Calculated properties

According to HSE06, Cs₂Br₂Cl₃F (P3m1) has an enthalpy of mixing ΔH_mix from the P63/mmc end members CsBrF₂ and CsBrCl₂ of 13.18 meV atom⁻¹.